Q: What does ωB97X-D3(BJ) give for gaseous Ga(vinyl)3 (name: trivinylgallium)?
A: The Ga-C distance (center to ligand) is 1.952 Å and the C-Ga-C angle is 120 degrees.

Q: What does PBE0-D3(BJ) give for gaseous GaMe3(NMe3)?
A: The Ga-C distance (centre to ligand) is 1.986 Å, the Ga-N distance (centre to ligand) is 2.201 Å, the intrinsic atomic orbital charge on the central Ga is 0.81 e and the Bader charge on the central Ga is 1.37 e.

Q: What does ωB97X-D3(BJ) give for a reaction intermediate of Ga(CH3)3 + AlCl3 → Ga(CH3)2Cl + Al(CH3)Cl2 (ligand exchange, gas phase) (S = 0, new bonds formed and old bonds not yet broken)?
A: The Ga-C distance (bond that the reaction breaks) is 2.24 Å, the Ga-C Mayer bond order (bond that the reaction breaks) is 0.45, the Al-Cl distance (bond that the reaction breaks) is 2.22 Å, the Al-Cl Mayer bond order (bond that the reaction breaks) is 0.79, the Ga-Cl distance (bond that the reaction forms) is 2.41 Å and the Ga-Cl Mayer bond order (bond that the reaction forms) is 0.44.

Q: What does ωB97X-D3(BJ) give for gaseous Ga(tBu)2⁺ (singlet, cation of: bis(tert-butyl)gallium)?
A: The Ga-C distance (center to ligand) is 1.950 Å and the C-Ga-C angle is 180 degrees.